1. shorted capacitor with O-ended RuO2(100) electrodes on both sides of monoclinic (P21/c) Hf0.5Zr0.5O2 (001), 8 cation planes thick, ordered alloy, clamped to the polar phase's lattice, twofold axis a along the polar phase's long axis, rutile RuO2 strained to fit the film, abrupt single-domain model: r2SCAN+rVV10 (remark: not checked against measurements) minimum in-plane principal strain applied to the electrode to match the film (positive for tension) -4.0 %, higher principal misfit strain in the electrode fitted to the film (+ tensile, − compressive) -1.3 %